Q: What does DFT-PBEsol give for Co (P63/mmc, #194) (shear plane (11-22), shear direction [11-2-3], remaining stresses zero)?
A: The shear modulus (at small strain) is 142 GPa.

Task: estimate the DFT (r2SCAN) result for intermetallic CuAl2 (I4/mcm, #140) (C16 phase, pure shear stress on the (011) plane in the [11-1] direction).
Answer: shear modulus (at small strain) 56 GPa